YMgCu4 [F-43m], (110) surface by r2SCAN => surface energy γ 1.55 J/m²
Gd3Ta12SbO36 [Cm, No. 8], (010) surface by r2SCAN (remark: may be polar) => surface energy γ 1.60 J/m²